crystal  space group  theory  result
Ti$_{2}$MoFe$_{5}$B$_{2}$  P4/mbm  DFT-r2SCAN  L* 83; redness (a*) -1; b* value 1; C* 1
Pt4Sn5  P63/mmc  DFT-r2SCAN  distance between the nearest platinum and tin atoms 2.65 Å; Pt–Pt nearest-neighbor distance 2.70 Å
PrCu4Al8  I4/mmm  DFT-r2SCAN  mean atoms-in-molecules (AIM) charge on Pr 1.19 e; mean atoms-in-molecules (AIM) charge on Cu -1.36 e; mean atoms-in-molecules (AIM) charge on Al 0.53 e
Cs$_{2}$LiLaI$_{6}$  P$\bar{3}$m1  r2SCAN with spin–orbit coupling  SOC-induced valence-band spin splitting 0.00 meV; valence-band spin-splitting constant 0.00 eV Å; spin splitting of the conduction band 0.00 meV; spin-splitting strength α in the conduction band 0.00 eV Å
Ba$_{2}$Co(SeO$_{3}$)$_{2}$Cl$_{2}$  Pnnm  r2SCAN+U  electron effective mass m$_{n}$* (density of states) 18 m_0; N$_{c}$ at 300 K 2e+21 per cm³; energy separation to the next conduction band of the same spin 0.00 eV; effective mass of a hole (m*$_{h}$) 17 m_0; m$_{dh}$* 13 m_0; valence-band effective DOS at 300 K 1.1e+21 per cm³
C$_{8}$H$_{14}$F$_{2}$O$_{5}$  P$\bar{1}$  r2SCAN+rVV10  electron effective mass m$_{n}$* (density of states) 6.8 m_0; N$_{c}$ at 300 K 4.5e+20 per cm³; energy separation between the two lowest conduction bands 0.02 eV; effective mass of a hole (m*$_{h}$) 17 m_0; m$_{dh}$* 12 m_0; valence-band effective DOS at 300 K 1.1e+21 per cm³
Hg3TeS2  Cc  r2SCAN+rVV10  elastic stiffness C46 -6.6 GPa
Nd3FeGaSe7  P63  DFT-r2SCAN  mean atoms-in-molecules (AIM) charge on Nd 1.90 e; mean atoms-in-molecules (AIM) charge on Fe 0.96 e; mean atoms-in-molecules (AIM) charge on Ga 1.09 e; mean atoms-in-molecules (AIM) charge on Se -1.11 e